Calculated properties

Within B3LYP-D4/C-PCM with no outer waters, aqueous [Ni(C2H3O3)(H2O)4]⁺ (octahedral, triplet, ligand bound by 1 alcohol OH and 1 carboxyl O, protonated at coordinated alcohol O; ligand, in any protonation state: glycolate) is found to have a length of the bond between Ni and the carboxyl O of the ligand of 2.017 Å, a bond length from Ni to the ligand's alcohol OH of 2.084 Å, a minimum Ni–O(H2O) bond distance of 2.086 Å and a maximum Ni–O(water) bond length of 2.104 Å.